{"compound": "Cd2Al2Se3Te2", "space_group": "P-3m1, #164", "system": "-3% isotropic strain within the (0001) plane", "method": "PET-MAD-S 1.6+D3(BJ) (machine-learned potential)", "total energy per atom referenced to zero strain [meV per atom]": 16.10, "half-trace of the in-plane stress tensor (compression negative) [GPa]": -3.291}
{"compound": "MnIr4Ge6", "space_group": "I-42m, #121", "method": "DFT-HSE06", "remark": "not the ground state", "calculated bandgap [eV]": 0.00}